Relaxed structures from a DFT study of N on O's site near the interface of amorphous Al2O3 on amorphous InGaZnO4

They can include metastable forms and reference structures, such as a clean host or a free molecule. Learned potentials proposed many of the starting structures, and made any amorphous part.

A periodic cell (Al104Ga40In40NO315Zn40, charge +3), relaxed in HSE06:
540
Lattice="11 11 0 -11 11 0 0 0 25.6374" pbc="T T T"
O -3.363 9.487 0.161
O 7.795 9.724 0.226
O 0.281 9.95 0.213
Ga -2.73 3.773 0.299
O 5.967 7.221 0.32
Ga -2.404 15.006 0.279
O 0.385 21.038 0.273
In 2.652 15.008 0.442
O -5.241 7.268 0.614
Zn 3.537 11.589 0.642
In 2.356 4.034 0.709
Zn -4.088 11.166 0.735
Zn -7.47 11.598 0.721
O 3.896 5.433 1.012
In 3.534 7.549 1.016
In -7.329 7.604 1.039
In -1.556 9.13 1.039
In -1.441 20.081 1.017
O -1.963 5.258 1.142
Ga -5.274 5.389 1.092
O 1.419 7.747 1.071
Zn 7.556 11.549 1.062
In 0.145 17.212 1.148
In -0.075 6.222 1.166
O -5.391 14.073 1.151
O 5.89 14.297 1.242
Ga -5.306 16.004 1.223
O -1.813 16.507 1.182
O 3.881 16.478 1.242
O 1.509 18.822 1.151
O 3.389 9.819 1.533
O -1.891 13.799 1.542
Zn 0.049 13.956 1.497
O -2.106 2.592 1.648
O -7.609 9.865 1.59
O 3.076 13.268 1.599
Zn -0.211 2.964 1.689
O 0.371 12.016 1.652
O -8.007 13.296 1.654
O 0.352 1.077 1.778
Zn 1.499 9.765 1.782
Zn -9.465 9.727 1.917
O 0.848 4.512 2.225
O 1.011 15.492 2.153
O 5.936 11.318 2.303
O -5.192 11.254 2.351
O -1.303 7.565 2.502
O -2.174 10.603 2.459
O 8.83 10.667 2.487
Ga -5.168 13.062 2.619
Ga 5.807 13.118 2.596
O -1.293 18.677 2.558
O -4.591 5.62 2.872
O 4.411 7.679 2.928
O -4.637 16.503 2.872
Zn -2.543 5.831 2.99
Zn -2.395 16.913 3.035
O -6.653 7.744 3.062
Ga -0.599 11.342 3.052
Ga 10.403 11.35 3.162
In 4.356 9.913 3.391
Ga 2.862 13.058 3.401
O 0.448 9.768 3.45
In -6.681 9.895 3.495
Ga -8.152 13.065 3.471
Zn -2.102 13.895 3.459
O 0.441 20.794 3.525
Zn -2.187 2.858 3.614
O 1.093 17.735 3.639
O 1.12 6.754 3.666
O -3.759 13.036 3.762
Ga -0.2 8.021 3.934
O 7.132 13.057 3.9
O -6.377 13.662 3.906
O 4.605 13.684 3.89
Ga 1.4 15.886 3.942
Ga 1.315 4.916 4.029
O 2.935 11.347 4.005
Zn 5.041 15.688 4.005
Ga -0.185 19.023 3.977
O -8.092 11.364 4.077
Zn -5.974 15.685 4.121
Zn 2.97 7.128 4.187
In -3.561 10.918 4.159
Zn 2.917 18.135 4.225
O -1.663 4.548 4.284
In 6.08 7.342 4.302
In -4.952 7.355 4.308
In 7.439 10.931 4.264
O -1.632 15.536 4.287
O 1.633 3.042 4.385
O -4.924 9.406 4.443
O 6.086 9.388 4.354
O 1.673 14.021 4.359
O 3.211 5.194 4.547
O -0.86 12.482 4.458
O 3.248 16.208 4.543
O -0.913 1.48 4.562
O -3.054 6.914 4.979
O 3.078 8.838 5.035
Zn 1.694 10.191 4.995
O -3.034 17.87 4.953
O -7.995 8.843 5.11
Zn -9.337 10.213 5.068
O -2.192 10.098 5.509
Ga 5.729 13.4 5.533
O 6.204 15.207 5.54
O 8.808 10.096 5.617
Ga -5.337 13.388 5.575
Zn 0.122 14.007 5.64
O -4.796 15.163 5.577
Zn 0.104 2.932 5.7
O -0.342 8.129 5.721
O 0.892 15.933 5.846
O -0.302 19.119 5.758
O 0.846 4.938 5.907
O -4.434 11.876 5.925
In -2.74 5.036 5.976
O 6.606 11.878 6.026
In -2.704 15.972 5.979
O -5.902 6.843 6.128
O 5.075 6.821 6.083
In 2.802 15.037 6.346
In 2.761 4.051 6.404
In -1.174 11.574 6.491
In -2.312 8.26 6.571
O -6.909 13.316 6.599
O 4.138 13.324 6.569
Zn 0.294 6.582 6.743
O 0.881 10.741 6.687
In 9.801 11.515 6.718
Zn 0.325 17.532 6.729
In -2.249 19.233 6.669
O -10.12 10.75 6.761
In -7.106 8.289 6.933
In 3.908 8.315 6.903
O -1.275 13.636 7.012
O -1.28 2.595 7.103
Zn 2.736 11.95 7.118
O 1.468 2.559 7.206
Zn -8.297 11.936 7.163
O 1.485 13.554 7.165
O -6.833 10.387 7.301
O 4.161 10.396 7.288
Zn -5.36 5.404 7.41
O -1.597 6.342 7.37
Zn -5.346 16.399 7.409
O -1.57 17.263 7.351
O 1.768 7.723 7.583
O 1.806 18.664 7.591
In -4.62 10.82 7.669
O -3.554 4.467 7.801
O -3.924 8.821 7.795
O 7.052 8.795 7.799
In 6.431 10.828 7.767
O -3.554 15.444 7.807
Ga 0.849 9.332 7.911
Ga 0.856 20.259 7.89
O 3.997 4.496 7.999
O 3.985 15.505 7.987
O -2.547 11.434 8.13
O 8.463 11.423 8.376
In -2.908 13.557 8.513
Ga 4.391 13.736 8.546
O -0.849 19.902 8.471
O -0.838 9.071 8.644
O -4.922 12.892 8.642
In 8.068 13.591 8.553
Ga -6.594 13.716 8.575
O 6.064 12.922 8.653
In 0.24 3.047 8.843
In 0.254 14.026 8.799
Zn -2.45 5.568 9.02
O -6.781 8.32 9.034
O 4.215 8.323 9.007
Zn -2.405 16.5 9.024
O -7.666 12.157 9.121
O 3.33 12.183 9.099
Ga -7.103 10.205 9.191
Ga 3.891 10.222 9.174
O -5.072 6.109 9.311
O 5.906 6.107 9.285
O -9.022 9.744 9.342
O 1.993 9.775 9.35
O -0.032 1.083 9.494
O -0.026 12.081 9.49
Zn 2.275 7.601 9.566
In -4.693 8.148 9.635
In 6.305 8.131 9.645
O -1.544 14.782 9.64
Zn 2.256 18.573 9.577
O -1.551 3.858 9.653
O -5.287 10.381 9.789
O 5.679 10.411 9.821
O 1.664 3.909 10.043
In -1.625 10.926 9.974
O 1.665 14.906 10.01
Zn -9.336 11.494 10.114
Zn 1.671 11.524 10.125
Ga -1.022 18.93 10.06
O -2.669 7.107 10.234
Ga -0.989 7.931 10.163
O -2.673 18.056 10.207
Ga 4.693 5.288 10.371
O 0.502 6.933 10.392
In 9.372 11.201 10.403
O -6.501 14.432 10.379
O 4.506 14.438 10.38
Ga 4.701 16.3 10.4
O 0.466 17.928 10.372
Zn -4.859 12.235 10.559
Zn 6.033 12.344 10.563
O -2.91 12.498 10.575
O 7.973 12.718 10.67
O 3.212 6.42 10.771
O 3.213 17.43 10.78
Ga 2.855 3.013 11.206
Ga 2.851 14.034 11.201
O -1.237 9.394 11.323
O -1.27 20.368 11.257
In 1.214 5.351 11.631
In 1.154 16.314 11.584
In -1.843 3.053 11.723
O -8.842 12.398 11.704
O 2.167 12.421 11.705
In -1.808 13.829 11.735
O 5.894 8.475 11.947
O 3.387 9.339 11.851
O -7.624 9.374 11.872
O 5.439 5.924 12.032
Zn -3.493 6.369 11.988
Ga -6.789 7.523 12.002
Ga 4.222 7.512 11.985
O -5.113 8.481 11.986
Zn -3.453 17.25 11.951
O -5.582 5.94 12.065
O -5.763 12.219 12.239
O -0.049 3.719 12.297
O 5.221 12.219 12.273
O -0.035 14.624 12.265
Zn -6.006 10.332 12.418
Zn 4.997 10.326 12.383
O -2.884 15.501 12.402
O 2.829 4.234 12.546
O -2.922 4.631 12.457
O 2.815 15.266 12.531
O -0.917 1.048 12.563
O -0.895 12.059 12.799
Ga 0.895 1.242 13.009
Ga 0.93 12.262 13.043
Ga -1.217 19.89 13.044
Ga -1.206 8.983 13.136
O -2.713 18.735 13.204
O -2.706 7.801 13.252
Ga -8.733 9.124 13.34
Ga 2.29 9.102 13.332
Zn 4.352 4.894 13.428
O 0.539 8.287 13.444
O 0.531 19.265 13.382
O 3.268 7.34 13.526
Zn 4.325 15.9 13.462
O 3.242 18.371 13.534
O 0.532 16.592 13.599
O 0.629 5.621 13.678
Ga 6.672 8.419 13.75
Ga -5.096 13.029 13.709
Ga 5.934 13.04 13.709
Ga -4.33 8.45 13.8
O -3.248 13.159 13.778
O 7.792 13.214 13.782
O -9.565 10.73 13.931
O 1.555 10.749 13.895
O -5.138 14.836 14.047
Al 0.066 4.013 14.091
Al -3.275 4.091 14.094
O -4.782 10.192 14.105
O 6.248 10.168 14.073
O 5.852 14.837 14.055
Al -3.256 15.025 14.057
Al 0.06 14.964 14.057
O 0.894 2.454 14.341
O 0.98 13.481 14.367
O 9.485 9.96 14.505
Al 0.634 17.96 14.59
Al 0.661 6.999 14.677
O -1.501 9.96 14.651
In 9.293 12.084 14.744
In -1.712 12.087 14.799
O -1.571 14.747 14.842
O -1.573 3.85 14.85
O -3.559 5.591 15.081
O 3.122 9.225 15.118
O -3.53 16.54 15.055
O 5.756 7.574 15.228
O -7.974 9.223 15.152
Al -7.415 7.498 15.344
Al 3.648 7.495 15.332
O -5.279 7.612 15.257
O 4.119 5.674 15.36
O -5.71 12.447 15.399
O 5.328 12.446 15.394
O 4.09 16.703 15.389
O -0.827 18.239 15.511
O -0.783 7.244 15.637
Al 1.955 10.447 15.623
Al -9.171 10.401 15.677
Al -4.836 10.937 15.699
Al 6.192 10.918 15.667
O 1.917 17.761 15.732
O 3.05 3.362 15.844
O 1.984 6.771 15.783
Al -5.178 16.638 15.813
Al -5.203 5.703 15.856
O 3.055 14.42 15.892
Al -1.213 19.963 15.932
Al -2.349 6.497 16.048
O 0.632 15.267 16.032
Al -2.349 17.477 16.021
Al 1.379 2.488 16.083
O 0.67 4.245 16.073
Al 2.449 5.026 16.082
Al -1.153 8.976 16.104
Al 1.406 13.523 16.103
Al 2.38 16.05 16.117
O -3.199 11.346 16.241
O 7.839 11.307 16.204
O -8.821 11.944 16.346
O 2.244 11.993 16.324
O -2.812 8.243 16.371
O 8.197 8.231 16.371
O 0.505 9.654 16.363
Al -6.426 13.74 16.448
Al 4.598 13.769 16.418
O -0.512 1.868 16.456
O 0.361 20.625 16.461
O -0.456 12.901 16.559
Al -1.197 3.577 16.66
Al -1.148 14.622 16.668
O -5.493 9.749 16.825
O 5.562 9.736 16.805
O -5.255 15.071 16.809
O 5.731 15.111 16.805
Al -4.486 8.216 16.931
Al 6.51 8.186 16.922
O -2.063 5.159 17.204
O 8.065 13.824 17.224
O -2.03 16.175 17.189
O -7.126 7.65 17.298
O 3.989 7.661 17.29
O -2.881 13.843 17.28
O -4.366 6.387 17.393
O -4.332 17.352 17.385
Al -3.716 4.344 17.616
Al -3.69 15.358 17.602
O 2.758 10.169 17.733
Al 7.905 12.165 17.747
Al -6.861 9.294 17.826
Al 4.208 9.307 17.838
O -8.362 10.093 17.77
Al -3.106 12.186 17.784
O 2.524 5.193 17.858
O 4.299 12.931 17.93
O 2.306 16.254 17.896
O -6.764 12.88 17.951
O 1.516 2.56 18.068
Al 1.017 9.577 18.064
Al 2.645 12.053 18.141
O 1.545 13.582 18.074
Al -8.43 12.001 18.166
Al 0.9 20.522 18.182
Al 2.742 6.869 18.299
Al 2.693 17.873 18.379
O -0.683 3.523 18.497
O -0.809 9.09 18.504
Al 1.161 4.291 18.642
O 1.388 7.944 18.572
O 6.498 11.539 18.641
Al -0.112 12.791 18.579
O -0.627 14.611 18.561
Al -0.129 1.809 18.66
O -4.249 8.488 18.708
O 6.761 8.477 18.721
O -4.516 11.566 18.673
O 1.262 18.84 18.698
O 0.862 11.196 18.81
O -1.683 11.839 18.767
O 9.3 11.854 18.78
Al 1.185 15.231 18.84
O -0.805 20.084 18.818
O 0.143 5.738 18.93
O -10.184 11.205 18.864
Al -3.769 6.781 19.133
Al -3.772 17.783 19.137
Al -1.532 5.05 19.215
O -3.493 4.734 19.333
O -2.036 6.839 19.327
Al -0.293 7.437 19.263
O -3.55 15.682 19.355
O -2.029 17.737 19.369
Al -5.948 12.439 19.473
Al 5.124 12.52 19.457
Al -1.592 15.947 19.451
Al -0.37 18.449 19.534
O -6.459 9.309 19.604
O 4.592 9.353 19.633
Al -1.503 10.302 19.61
Al 9.474 10.385 19.726
O 0.188 16.632 19.709
Al -4.616 9.936 19.765
Al 6.394 9.988 19.759
O 3.519 6.741 19.901
O -7.693 11.804 19.932
O 3.349 11.896 19.893
O 3.559 17.682 19.905
O 1.931 4.224 20.338
O 2.166 15.057 20.349
O -4.993 6.37 20.354
O 6.025 6.403 20.39
O 0.481 12.925 20.415
O 6.025 13.807 20.423
O 0.486 1.959 20.465
O -2.993 10.161 20.475
O 7.975 10.161 20.516
O -5.114 13.76 20.52
Al -6.111 7.733 20.691
Al 4.891 7.776 20.716
Al -10.034 11.243 20.732
Al 0.985 11.194 20.674
O -9.046 9.718 20.827
O 2.092 9.749 20.835
Al -4.85 15.631 20.761
Al 6.216 15.623 20.783
Al 3.771 10.482 20.924
O -5.427 11.255 20.877
O 5.593 11.358 20.88
O -1.219 4.729 20.958
Al 2.965 5.494 21.006
O 0.101 7.489 20.998
Al -7.309 10.322 20.966
O -0.537 10.354 21.038
Al 3.058 16.422 21.03
O 10.374 10.562 21.181
O -1.536 15.63 21.195
O -0.12 18.63 21.311
O -4.768 8.735 21.412
Al 1.347 3.022 21.503
O 6.193 8.787 21.549
Al 1.437 13.893 21.477
O 4.421 4.629 21.585
Al 1.673 8.155 21.73
Al -4.397 12.515 21.689
Al 6.681 12.669 21.717
O 4.479 15.561 21.69
Al 0.098 16.622 21.679
Al 1.665 19.167 21.744
Al 0.074 5.786 21.785
O -7.364 8.345 21.924
O 1.86 17.342 21.933
O 3.634 8.188 21.976
O 1.839 6.283 22.098
Al -3.348 9.489 22.068
Al 7.611 9.637 22.151
O 8.289 13.397 22.209
O -3.8 4.854 22.328
O -2.821 13.177 22.301
Al -2.113 4.21 22.403
O 1.013 11.464 22.49
O 2.785 13.371 22.529
O -8.226 13.498 22.545
Al -2.388 14.924 22.512
O 0.601 14.99 22.51
O -4.043 15.657 22.457
O -9.95 11.51 22.552
O 0.484 3.985 22.657
Al -6.639 14.221 22.656
Al -0.352 10.193 22.811
O 3.869 10.848 22.762
O -7.196 10.857 22.75
O -1.876 8.993 22.905
Al 4.216 14.304 22.9
Al -0.4 21.432 22.924
O 9.064 9.095 23.033
O -3.855 10.98 23.013
O 7.149 11.198 22.995
O -1.137 5.905 23.135
O -5.489 12.901 23.052
O 5.583 13.169 23.07
O 0.818 8.849 23.248
Al 2.473 11.793 23.303
Al -8.487 11.887 23.317
O -0.669 17.005 23.261
Al -0.798 18.723 23.305
O 0.706 19.89 23.305
O -5.938 6.584 23.551
Al -6.801 8.063 23.571
Al 4.173 8.413 23.589
Al -4.439 5.795 23.699
Al -5.648 10.976 23.654
Al 5.414 11.255 23.676
O 5.208 6.836 23.764
Al -1.681 7.436 23.758
Al -2.589 12.152 23.774
Al 8.63 12.714 23.825
Al -4.913 16.197 23.916
O -1.036 11.397 24.106
O -1.706 3.563 24.2
O -3.387 7.175 24.152
O -5.572 9.238 24.18
O 10.012 11.63 24.221
O -1.722 14.815 24.17
O -6.174 14.906 24.238
Al 0.079 15.221 24.166
Al 0.06 4.039 24.329
O 5.402 9.501 24.274
N 6.407 7.022 24.532
O 4.176 14.58 24.634
O -8.114 8.194 24.717
O 2.901 8.228 24.752
Al 1.057 8.461 24.997
O 2.096 11.576 24.955
O -8.845 11.726 24.984
O -4.303 4.671 25.117
Al -4.41 8.271 25.115
O -3.516 12.759 25.135
Al -5.174 13.503 25.051
Al 5.703 13.696 25.147
Al 1.155 19.529 25.096
O 1.003 5.226 25.234
O -0.715 7.694 25.22
Al 6.593 8.742 25.236
O -5.883 11.814 25.239
O 5.1 11.995 25.242
O 7.492 13.009 25.178
O 0.448 13.675 25.18
O 1.146 16.187 25.203
O -0.567 18.772 25.184
O 0.532 2.717 25.43
Al 0.38 11.838 25.409
O -4.112 15.598 25.409
Al 0.464 0.878 25.564
